Calculated properties

With r2SCAN+rVV10, we obtain for RaHfN2 (space group R-3m, rhombohedral) a magnetic moment of 0.00 μB/atom.

With r2SCAN, we obtain for the (0001) surface of Th3Be2GaSi4 (space group P-3m1) a surface energy of 0.34 J/m2.

Calculations on MgBeSi2O3N2 (space group P6_3/mmc, hexagonal) with r2SCAN yield a formation energy of -2.24 eV/atom.

Calculations on Ca7PtGe16O40 (space group Pm, monoclinic) with r2SCANh yield a formation energy of -2.15 eV/atom.

With r2SCAN+rVV10, we obtain for a (010)-oriented GeSi2C3 surface (space group Cmc2_1, orthorhombic) a surface energy of 2.66 J/m2.

With r2SCAN, we obtain for thallium metavanadate (TlVO3) (space group P-1, triclinic) a density of 5.81 g/cm³, an energy above competing phases of 5 meV/atom and a cohesive energy of 5.15 eV/atom. Experimentally, TlVO3 (Pbcm) has a density of 6.09 g/cm³ (290 K).

With r2SCAN, we obtain for a (010)-oriented Mg3Co2Ga7 surface (space group C2/c, monoclinic) (no spin) a surface energy of 0.93 J/m2.

Calculations on copper(I) phosphate (Cu3PO4) (space group P-3m1, trigonal) with HSE06 yield a computed least direct gap of 2.39 eV.

Calculations on PbZn6Pd7F42 (space group R-3) with PBEsol yield a bulk modulus of 33 GPa.

Calculations on YBi3O6 (space group P2/c) with r2SCAN+U yield a bulk modulus of 64 GPa.

With r2SCAN+rVV10, we obtain for Cs4MgCd5Te8 (space group I222) a bulk modulus of 20 GPa.

Calculations on Y12AgNb3O28 (space group P2, monoclinic) with HSE06 yield a formation energy of -3.19 eV/atom.